{"compound": "CrFeCN", "space_group": "P3m1, #156", "system": "periodic 1/1 multilayer", "method": "DFT-PBE", "E_form [eV/atom]": 0.1}